rearranged form of amorphous Si3N4 with NH2 and NH, one impact of a neutral 50 eV Ar atom, incident at 55° from the normal, on a line that passes 1.34 Å from H 2.4 Å below the top and 1.36 Å from N 3.0 Å below the top, slab at 0 K
functional: r²SCAN molecular dynamics
remark: one trajectory, not a mean; a learned potential made the glass
maximum recoil energy of any H target atom: 1.43 eV